DFT results

Compound  System  Method  Remark  ⁷¹Ga quadrupolar coupling constant C_Q [MHz]
low-density amorphous InGaZnO4 (5.24 g/cm³)  Ga atom (bonded to 4 O; 3.91 Å from the defect) at an O vacancy (charge +2; the missing O was bonded to 1 Ga and 2 Zn; nearest metals Zn at 2.1 Å, Zn at 3.1 Å, Zn at 3.3 Å, Zn at 3.4 Å and In at 3.4 Å)  HSE06 on r2SCAN geometries  such values missed their lab check; a learned potential made the glass; includes a lasting rearrangement of the glass  24.9